1. W$_2$SeS$_3$ (Pbcm): r2SCAN+rVV10 crystal density 7.99 g/cm3, decomposition energy (negative if stable) 0 meV per atom, atomization energy per atom 5.61 eV per atom
2. K3NaZr2Te6 (C2/m): r2SCAN+rVV10 crystal density 4.53 g/cm3, atomization energy per atom 3.77 eV per atom